compound	space group	system	method	remark	electron affinity [eV]
KLi2Sb	-	(010) film, about 14 Å thick (on the ordered crystal's own axes)	WC	-	1.99
BeSSe₂Zn₂(100)	Imm2, no. 44	7.6 Å film	GGA-PBEsol	-	3.40
AgHS	Aem2	sheet, 2 layers	r2SCAN+rVV10	-	3.50
Sb₅ScSe₆Te₃	Cm, no. 8	freestanding sheet, 1 layer	LDA	doubtful	3.92
LiC2HO2	P-1	(010) surface, 4.7 Å film	vdW-DF-C09	-	3.35
MgZn4S3Te2	R3m	(11-20) surface, 6.0 Å film	LDA	-	3.58
ordered Hg₀.₆Zn₀.₄Te(010)	Imm2, no. 44	11.2 Å film	HSE12s	-	3.89
MoSTe	Pmmn	sheet, 1 layer	LDA	-	4.17